tetragonal Cs1 F5 Pb2 (space group No. 139), (100) surface plane, film 11.8 angstroms in thickness by LDA (remark: doubtful: it includes the strain energy of another functional's geometry) => surface formation energy 0.37 J m⁻²
rhombohedral Al2 Ir1 La1 (space group No. 160), (11-20) surface plane, film 4.4 angstroms in thickness by HISS+SOC (remark: doubtful: it includes the strain energy of another functional's geometry) => surface formation energy 1.42 J m⁻²
tetragonal Fe1 Zn1 (space group No. 123), (101) surface plane, film 10.5 angstroms in thickness by r²SCAN (remark: doubtful: it includes the strain energy of another functional's geometry) => surface formation energy 1.72 J m⁻²
hexagonal Ga3 Ge2 Ru1 Y3 (space group No. 189), (10-10) surface plane, film 17.9 angstroms in thickness by LDA (remark: doubtful: it includes the strain energy of another functional's geometry) => surface formation energy 1.40 J m⁻²
Cd2HgS2Te (space group Imm2), (010) surface, 12.9 Å film by GGA-PBEsol => surface formation energy 0.41 J m⁻²
Nb3B2 (space group P4/mbm), (101) surface, 8.7 Å film by r²SCAN => surface formation energy 3.45 J m⁻²
hexagonal In1 Nb1 S2 (space group No. 187), (11-20) surface plane, film 8.2 angstroms in thickness by GGA-PBEsol => surface formation energy 1.29 J m⁻²
monoclinic Al2 Cs2 P2 S1 (space group No. 12), (010) surface plane, film 5.9 angstroms in thickness by r2SCAN+SOC => surface formation energy 0.49 J m⁻²
tetragonal Al5 Co4 Ni1 (space group No. 123), (110) surface plane, film 6.0 angstroms in thickness by r²SCAN => surface formation energy 2.30 J m⁻²
MnRh3Pt (space group P21/m), (010) surface, 7.6 Å film by BEEF-vdW (remark: not the ground state; doubtful: it includes the strain energy of another functional's geometry) => surface formation energy 2.09 J m⁻²
orthorhombic Al2 Ni1 Tb1 (space group No. 63), (001) surface plane, film 6.8 angstroms in thickness by GGA-PBEsol => surface formation energy 1.81 J m⁻²
cubic Al1 Co2 Mn1 (space group No. 225), (110) surface plane, film 9.9 angstroms in thickness by GGA-PBEsol => surface formation energy 2.74 J m⁻²
monoclinic Fe5 Pd1 Pt4 (space group No. 10), (110) surface plane, film 4.6 angstroms in thickness by r²SCAN => surface formation energy 1.93 J m⁻²
Cr8Rh (space group I4/mmm), (101) surface, 8.1 Å film by r²SCAN => surface formation energy 3.36 J m⁻²
monoclinic S3 Sn1 Sr2 (space group No. 15), (100) surface plane, film 12.6 angstroms in thickness by HISS (remark: doubtful: it includes the strain energy of another functional's geometry) => surface formation energy 0.86 J m⁻²
hexagonal Co1 Fe3 Ta2 (space group No. 194), (10-10) surface plane, film 12.2 angstroms in thickness by r²SCAN => surface formation energy 2.79 J m⁻²
tetragonal Cd1 Mg2 O4 Zn1 (space group No. 121), (100) surface plane, film 11.8 angstroms in thickness by LDA (remark: doubtful: it includes the strain energy of another functional's geometry) => surface formation energy 2.59 J m⁻²
orthorhombic Cr1 V1 (space group No. 74), (110) surface plane, film 7.0 angstroms in thickness by r²SCAN => surface formation energy 3.37 J m⁻²
monoclinic Pb5 S1 Se3 Te1 (space group No. 8), (010) surface plane, film 6.5 angstroms in thickness by r²SCAN => surface formation energy 0.45 J m⁻²
V4Rh4Co (space group I4/mmm), (001) surface, 3.6 Å film by MACE-MPA-0 (machine-learned potential) => surface formation energy 2.23 J m⁻²
VNiGe (space group Pnma), (110) surface, 4.6 Å film by PET-MAD-S 1.6 (machine-learned potential) => surface formation energy 1.79 J m⁻²
Zn3Al (space group R-3m), (11-20) surface, 8.4 Å film by r²SCAN => surface formation energy 0.83 J m⁻²
monoclinic C5 Ta2 W1 Zr2 (space group No. 12), (100) surface plane, film 18.4 angstroms in thickness by HSE06 (remark: doubtful: it includes the strain energy of another functional's geometry) => surface formation energy 3.35 J m⁻²
monoclinic In1 La2 O6 Sc1 (space group No. 14), (010) surface plane, film 8.5 angstroms in thickness by LDA (remark: doubtful: it includes the strain energy of another functional's geometry) => surface formation energy 1.41 J m⁻²
Mg2C3 (space group C2/m), (010) surface, 7.0 Å film by HSE03 (remark: doubtful: it includes the strain energy of another functional's geometry) => surface formation energy 0.72 J m⁻²
tetragonal ordered Sc$_{0.2}$In$_{0.8}$N (space group No. 87), (100) surface plane, film 3.6 angstroms in thickness by r²SCAN => surface formation energy 1.33 J m⁻²
tetragonal Al2 Mo2 Ti1 (space group No. 127), (100) surface plane, film 6.7 angstroms in thickness by r2SCAN+SOC => surface formation energy 2.80 J m⁻²
monoclinic As6 La1 Y5 (space group No. 12), (010) surface plane, film 18.5 angstroms in thickness by r²SCAN => surface formation energy 1.48 J m⁻²
orthorhombic Ge2 Ni1 Ru1 Ti2 (space group No. 31), (100) surface plane, film 7.6 angstroms in thickness by r²SCAN => surface formation energy 2.16 J m⁻²
In5As2Sb3 (space group Cm), (010) surface, 4.5 Å film by HSE06 (remark: doubtful: it includes the strain energy of another functional's geometry) => surface formation energy 0.36 J m⁻²
trigonal Mg1 N2 Zn2 (space group No. 164), (10-11) surface plane, film 12.8 angstroms in thickness by optPBE-vdW (remark: doubtful: it includes the strain energy of another functional's geometry) => surface formation energy 0.94 J m⁻²
monoclinic ordered PbS$_{0.75}$Se$_{0.25}$ (space group No. 11), (010) surface plane, film 8.4 angstroms in thickness by HISS+SOC (remark: doubtful: it includes the strain energy of another functional's geometry) => surface formation energy 0.15 J m⁻²